Calculated properties

Cd4Se3S (P-43m), neutral Cd vacancy, 32-atom cell, from the pure elements / DFT (r2SCAN) (remark: doubtful: it includes the strain energy of another functional's geometry) / defect formation energy 4.2 eV
ZrTiGe2Si2 (F222, #22) / PET-OMat-S (machine-learned potential) (remark: without LO-TO splitting) / top optical phonon 306 cm⁻¹